Q: What does PET-OMAD-S (machine-learned potential) give for a neutral Ga-on-Zr antisite defect in intermetallic ZrNbGa (P4/nmm) (vs. pure elements, 24 atoms/cell)?
A: The formation enthalpy is 1.72 eV.

Q: What does PBEsol+DMFT give for intermetallic Co5Al (10-10) (P-62m) (11.2 Å thick layer)?
A: The largest screened d-shell local moment in the paramagnetic phase is 1.118 Bohr magnetons, the instantaneous d-shell moment (maximum over sites) is 1.677 Bohr magnetons and the quasiparticle mass renormalization is 2.590.

Task: estimate the r²SCAN result for La2AuGe (P21/m).
Answer: electronic density of states near the Fermi level (within about 0.4 eV) 0.894 states/eV per atom

Q: What does r²SCAN give for intermetallic Mg2Ni3In (11-20) (P63/mmc) (7.6 Å thick layer)?
A: The workfunction is 3.84 eV.

Task: estimate the AM05 result for Pt substituting for Ni (site 2 of 3) in Ba6Ni5O15 (R32) (1 in 5).
Answer: net spin magnetic moment per cell 2 Bohr magnetons and maximum atom-resolved spin moment 1.464 Bohr magnetons

Task: estimate the WC result for intermetallic Sc4AgIn2Ga (10-10) (R-3m) (4.2 Å thick layer) (remark: doubtful: it includes the strain energy of another functional's geometry).
Answer: surface formation energy 1.41 J/m^2

Q: What does optB88-vdW give for intermetallic TiNb5W2Co4 (I4/mmm) (remark: doubtful: the result may owe much to the strain of another method's geometry)?
A: The spin polarisation in the vicinity of the Fermi level is 9.92 % and the maximum atom-resolved spin moment is 0.999 Bohr magnetons.

Q: What does revTPSS give for a sheet of SiAsS (P-1) (4 layers) (remark: doubtful: the cell may not be fully relaxed)?
A: The orientationally averaged effective hole mass (harmonic average) is 1.660 m₀.